Calculated properties

LAK on r2SCAN geometries gives an O atom (bonded to 2 In and 1 Ga; 3.93 Å from the defect) at an O vacancy holding one H (charge +1; as H on metal; the missing O was bonded to 1 In and 3 Zn; nearest metals Zn at 1.9 Å, Zn at 1.9 Å, Zn at 2.3 Å, In at 2.4 Å and Ga at 3.6 Å) in amorphous InGaZnO₄ generated with a cooling rate of 270 K/ps (remark: such values missed their lab check; a learned potential made the glass) a quadrupole coupling C_Q of ¹⁷O of 4.64 MHz.